DFT results

Calculations on rhombohedral ZnPr2GeO6 (R-3) with r2SCAN meta-GGA yield a formation energy of -2.74 eV atom⁻¹.

With r2SCAN meta-GGA, we obtain for orthorhombic Ga3Zn3Hf2 (Pmmm) a formation energy of -0.42 eV atom⁻¹.

With r2SCAN meta-GGA, we obtain for hexagonal Al2Pt3Sc3 (P63/mcm) a formation energy of -1.17 eV atom⁻¹.

Calculations on monoclinic Pd4Ni3Fe2 (C2/m) with r2SCAN meta-GGA yield a formation energy of -0.05 eV atom⁻¹.

With r2SCAN meta-GGA, we obtain for RhSn4 (Ccce) a formation energy of -0.20 eV atom⁻¹.

With r2SCAN meta-GGA, we obtain for Ni3Ir8 (C2/m) a formation energy of 0.01 eV atom⁻¹.

Calculations on orthorhombic InCeSr2S5 (Cmc21) with r²SCAN+rVV10 yield a formation energy of -1.98 eV atom⁻¹.

Calculations on tetragonal AgPt5Si (P4/mmm) with r2SCAN meta-GGA yield a formation energy of -0.32 eV atom⁻¹.